r2SCAN+rVV10 run on Ni_4 on α-cristobalite SiO2(101) with 4.9 F/nm², lowest-energy isomer identified, without surface reaction (remark: this method missed its lab check; rests on an intact structure that is metastable against reacting with the surface) finished: ΔE of fission into supported clusters of size 2 and 2 = 2.88 eV
HSE06+D3(BJ)//r2SCAN+rVV10 run on Ir_4 on single-layer MoS2, lowest-energy isomer identified, without surface reaction (remark: the same calculation in r2SCAN+rVV10 missed its lab check; rests on an intact structure that is metastable against reacting with the surface) finished: ΔE of fission into supported clusters of size 2 and 2 = 2.52 eV